Calculated properties

optB86b-vdW+SOC predicts that ordered Hf0.5Ti0.5Pd3Zn2 (I4/mmm, no. 139) (remark: doubtful: it includes the strain energy of another functional's geometry) has an excess enthalpy over a mechanical mixture of P4/mmm TiPd3Zn2 and P4/mmm HfPd3Zn2 of 1.420 meV atom⁻¹.